Crystal  Symmetry  System  Method  Angle at the fluorine atom between its bonds to C and Mg [degrees]
4H-SiC  P63mc  Mg on Si's site next to interstitial F, 4H polytype, charge 0, Cs symmetry, atom: the defect's F, with 1 C and 1 Mg as neighbours  DFT (r2SCAN)  146